First-principles data

amorphous In-Ga-Zn oxide (In:Ga:Zn = 3:1:2), O atom (neighbours Zn at 2.01 Å (which has 4 O), In at 2.09 Å (5 O), In at 2.14 Å (6 O)), defect-free, quenched sample 7, 1 eV broadening, energy scale calibrated to ZnO's measured peak
functional: LAK with a full core hole on r²SCAN geometries
remark: not checked against measurements; a learned potential made the glass
peak cross-section of the O K-edge absorption (1st of 3 peaks): 1.00 Mb
peak cross-section of the O K-edge absorption (2nd of 3 peaks): 0.81 Mb
peak cross-section of the O K-edge absorption (3rd of 3 peaks): 0.45 Mb

amorphous Al2O3 between Mo(110) electrodes with 6.2 more O per nm², added C atom (bonded to 5 Mo at 1.97 to 2.18 Å; in the electrode's outer plane) at interstitial C (in the electrode's outer plane) in a stack
functional: PBEsol ΔSCF on r²SCAN geometries
remark: atoms' shifts narrowly missed their lab check; one small model of the interface; the stack has a lower, rebuilt form; includes a wider rearrangement of the stack; the oxide's binding energies are probably too high
core-level C 1s binding energy (from the Fermi level, calibrated to one measured line): 283.01 eV

CoYGe2 (Cmcm), single-crystalline, (111) top surface, in-plane current with I ⟂ [10-1], specularity parameter p = 0 at all surfaces
functional: r²SCAN + a Boltzmann size-effect model
remark: not checked against measurements; its bulk resistivity comes from a calculation that missed its lab check
square-wire resistivity at 295 K (5 nm wide): 161 μΩ cm
square-wire resistivity at 295 K (10 nm wide): 106 μΩ cm
square-wire resistivity at 295 K (20 nm wide): 79.4 μΩ cm

a shorted capacitor of polar (Pca21) Hf0.5Zr0.5O2 (001) between Ti-ended TiN(111) electrodes, 8 cation planes thick, ordered alloy, rock-salt TiN strained to fit the film, abrupt single-domain model, polarization counted from cubic fluorite, with Hf in place of all the outermost cations at its top interface, polarized toward the top interface, planes counted from the interface that the polarization points away from
functional: r²SCAN+rVV10
remark: not checked against measurements
mean cation Bader charge in cation plane 1: 2.21 e
mean cation Bader charge in cation plane 2: 2.67 e
mean cation Bader charge in cation plane 3: 2.67 e
mean cation Bader charge in cation plane 4: 2.67 e
mean cation Bader charge in cation plane 5: 2.67 e
mean cation Bader charge in cation plane 6: 2.67 e

a Si dangling bond (backed by two O and one Si) near the interface of SiO2 on Si(110), 1.4 Å into the amorphous SiO2 from interface 1, total charge 0, reaction: Si-F + H2O → Si-OH + HF
functional: r²SCAN+rVV10
remark: one path at one site in one model; a route with other bond changes is lower; the products have a lower arrangement; not checked against measurements
reverse barrier: 0.72 eV

reaction Ni(CH2CHCH2)(Cp)* → Ni(cyclo[CCHCHCHCH])(CH2CHCH2)* + H* on Ni/Si-terminated NiSi(111) precovered with 2.6 N(CH3)2 per nm², A = 1.16 nm²
functional: optB88-vdW//rev-vdW-DF2
remark: the same calculation in rev-vdW-DF2 missed its lab check on clean surfaces' barriers; the layer rearranges into a higher form than its reference, and a lower one may exist; the barrier may be too high, as the path starts above the reactants' lowest state
activation barrier from the adsorbed reactant: 1.24 eV

a-Si3N4 surface model with NH2 and NH terminations (areal densities of 4.3 and 4.3 nm⁻², respectively), band of the antisymmetric N-H stretch of hydrogen-bonded NH2 bonded to Si (one mode per cell) at the reacting site after the step N-H* + Hf(NMe2)4 → N-Hf(NMe2)3* + HNMe2, simulation cell of 1.2 nm²
functional: rev-vdW-DF2
remark: one small patch, and a learned potential made the glass; the product may have lower forms
mean length of the stretching bonds: 1.018 Å

gallium zinc oxide (amorphous, 1 Ga per 2 Zn), O atom (bonded to 3 Zn; to 4 Zn without the defect; 3.69 Å from the defect) at an O vacancy (charge 0; the missing O was bonded to 1 Ga and 2 Zn; nearest metals Zn at 1.6 Å, Zn at 1.6 Å, Ga at 1.6 Å, Zn at 3.3 Å and Zn at 3.4 Å)
functional: r²SCAN
remark: such values missed their lab check; a learned potential made the glass
quadrupole coupling C_Q of ¹⁷O: 3.00 MHz
field-gradient asymmetry η: 0.08

gaseous SiH3I, name: iodosilane
functional: binary-encounter-Bethe (BEB) theory on G0W0 levels//ωB97X-D3(BJ)
remark: not checked against measurements
total electron-impact ionization cross section at 12 eV: 0.777 Å²
total electron-impact ionization cross section at 15 eV: 2.53 Å²
total electron-impact ionization cross section at 20 eV: 5.19 Å²
total electron-impact ionization cross section at 30 eV: 8.40 Å²
total electron-impact ionization cross section at 50 eV: 10.1 Å²
total electron-impact ionization cross section at 70 eV: 9.96 Å²

amorphous 10:1:1 indium-gallium-zinc oxide, O atom (bonded to 3 In; 3.55 Å from the defect) at interstitial H (charge +1; as a hydroxyl; nearest metals Zn at 2.5 Å, In at 2.8 Å, In at 2.9 Å, In at 3.0 Å and In at 3.0 Å)
functional: LAK on r²SCAN geometries
remark: such values missed their lab check; a learned potential made the glass; the structure isn't a minimum in HSE06; includes a lasting rearrangement of the glass
quadrupole coupling C_Q of ¹⁷O: 3.29 MHz

4H-SiC (P63mc), Be on Si's site next to vanadium (V, which isn't a vacancy) on Si's site, 4H polytype, charge -2, spin 1/2, on the hexagonal site of Si and the quasi-cubic site of Si, about Cs symmetry
functional: r²SCAN on HSE06 geometries
net spin on all the Be atoms: -0.01 electrons
net spin on all the C atoms: -0.07 electrons
net spin on all the Si atoms: 0.07 electrons
net spin on all the V atoms: 1.01 electrons

Pt migration along the hcp Ru (10-12)[1-210] symmetric tilt GB
functional: RPBE
remark: the same calculation in r2SCAN missed its lab check
activation energy including any defect formation (along [1-210]): 3.61 eV
activation energy including any defect formation (along [10-1-1]): 3.87 eV
activation energy in the easiest direction minus the bulk's: -1.07 eV
activation energy in the easiest direction minus the bulk's, plus the segregation energy: -1.24 eV

Pca2_1 Hf0.5Zr0.5O2 (111) slab in vacuum (5 cation layers), polar axis along c, alternating Hf and Zr planes, 4 HF adsorbed per 45 Å² surface cell on each side
functional: r²SCAN+rVV10
remark: not checked against measurements; some molecules are loosely bound and turn easily; sensitive to the arrangement of H; the k-mesh can miss a band edge
ionisation energy (polarization's positive face): 5.86 eV
electron affinity (polarization's positive face): 2.23 eV

bare, unpassivated (10-10) GaN, N atom (in C2H6N; bonded to 2 C, and to Ga of the surface) of reacted SiH(NMe2)3 (split into C4H13N2Si (on Ga and N) and C2H6N (on Ga)), areal coverage of 1.01 per square nanometer
functional: r²SCAN ΔSCF on r²SCAN+rVV10 geometries
remark: not checked against measurements; other products may be lower
core-level N 1s binding-energy shift (relative to N bonded to 2 C and Si in gaseous SiH(NMe2)3): -1.15 eV
initial-state part of the N 1s shift (relative to N bonded to 2 C and Si in gaseous SiH(NMe2)3): 0.49 eV
final-state (screening) part of the N 1s shift (relative to N bonded to 2 C and Si in gaseous SiH(NMe2)3): -1.64 eV

amorphous 3:2:1 indium-gallium-zinc oxide, O atom (bonded to 2 In, 1 Ga and 1 Zn; 3.01 Å from the defect) at an O vacancy holding one H (charge -1; as H on metal; the missing O was bonded to 2 In and 1 Ga; nearest metals Ga at 1.7 Å, In at 1.8 Å, In at 2.2 Å, Ga at 3.1 Å and Ga at 3.4 Å)
functional: LAK on r²SCAN geometries
remark: such values missed their lab check; a learned potential made the glass; it may ionize in a larger cell; metals trap two of the electrons, and in HSE06 such forms are almost never as stable as charge +1
quadrupole coupling C_Q of ¹⁷O: -2.73 MHz

indium zinc oxide (amorphous, 2 In per 1 Zn), O atom (bonded to 3 In and 1 Zn at 2.10 to 2.30 Å), melt-quench model no. 7, without defects
functional: LAK on r²SCAN geometries
remark: such values missed their lab check; a learned potential made the glass
quadrupole coupling C_Q of ¹⁷O: 1.35 MHz

zirconium nitride (Fm-3m), Sb diffusion via vacancies, substituting for Zr, as a complex with a vacant Zr site
functional: PBEsol on r²SCAN geometries
remark: the same calculation in r2SCAN missed its lab check
activation energy of diffusion at a fixed vacancy concentration: 3.99 eV

Ta(110) at a terrace loading of 3.3 Br/nm², etch step *TaBr + *Br → TaBr2(g) (the Ta is an adatom, and takes Br from the terrace), cell area 1.23 nm²
functional: RPBE//r²SCAN+rVV10
remark: not checked against measurements; its electronic state is in doubt; the saddle may be that of another motion
activation barrier: 0.49 eV
reverse barrier (from the adsorbed products): 0.14 eV

indium gallium oxide (amorphous, 1 In per 2 Ga), O atom (bonded to 1 In and 2 Ga; 2.84 Å from the defect) at interstitial H (charge -1; as a hydroxyl; nearest metals Ga at 2.4 Å, Ga at 2.5 Å, Ga at 2.5 Å, In at 2.9 Å and Ga at 3.2 Å)
functional: LAK on r²SCAN geometries
remark: such values missed their lab check; a learned potential made the glass; metals trap two of the electrons, and in HSE06 such forms are almost never as stable as charge +1
quadrupole coupling C_Q of ¹⁷O: 5.27 MHz

orthorhombic Hf0.5Zr0.5O2 between TiN(111) electrodes, Zr atom (bonded to 1 H at 2.05 Å and 6 O at 2.13 to 2.40 Å; bonded to the added H; 2.5 Å into the orthorhombic Hf0.5Zr0.5O2 from the electrode's outer plane that the polarization points towards) at interstitial H (1.8 Å into the orthorhombic Hf0.5Zr0.5O2 from the electrode's outer plane that the polarization points towards) in a stack
functional: PBEsol ΔSCF on r²SCAN geometries
remark: atoms' shifts narrowly missed their lab check; one small model of the interface; the stack's own moments are left out; without the defect, a final state screened by an electron from the metal, up to 1 eV under the poorly screened one; a final state screened by an electron from the metal, up to 1 eV under the poorly screened one
core-level Zr 3d binding-energy shift (relative to the same atom without the defect): 0.31 eV
initial-state part of the Zr 3d shift (relative to the same atom without the defect): 0.22 eV
final-state (screening) part of the Zr 3d shift (relative to the same atom without the defect): 0.09 eV

hafnium (P6_3/mmc), Cl bound to a monovacancy, vacancy creation plus Cl insertion from a Cl2 gas reservoir, Cl–Hf coordination number 5
functional: r²SCAN
remark: not checked against measurements
solution energy (without zero-point energy): 0.64 eV
solution energy (with zero-point energy): 0.68 eV

gallium zinc oxide (amorphous, 1 Ga per 5 Zn), Zn atom (bonded to 4 O; 2.64 Å from the defect) at an O vacancy (charge +2; the missing O was bonded to 4 Zn; nearest metals Zn at 2.0 Å, Zn at 2.2 Å, Zn at 2.6 Å, Zn at 2.9 Å and Zn at 3.3 Å)
functional: r²SCAN
remark: such values missed their lab check; a learned potential made the glass; the sign means little, as η is near 1
quadrupole coupling C_Q of ⁶⁷Zn: 11.1 MHz
field-gradient asymmetry η: 0.98

SiO2/4H-SiC(11-20), C atom (bonded to 2 C at 1.64 to 1.65 Å and 1 Si at 1.82 Å; 0.7 Å from the defect's centre; 1.2 Å into the 4H-SiC from the interface) at a Si vacancy (charge -2; 0.7 Å into the 4H-SiC from the interface) in a stack
functional: HSE
remark: one small model of the interface; atoms move off their sites; not converged with the cell's size
intrinsic-atomic-orbital (IAO) charge of C (ground state): -0.47 e

AlN(10-10), with one NH2 on each top Al and one H on each top N, reaction N-H* + AlHMe2 → N-AlMe2* + H2 (first ligand exchange), 0.93 nm² cell
functional: rev-vdW-DF2//r²SCAN+rVV10
remark: r2SCAN+rVV10 missed its lab check on barriers
activation barrier (from the adsorbed state): 0.79 eV
transition-state energy (relative to the separated reactants): -0.72 eV
reverse barrier (from an intermediate): 0.18 eV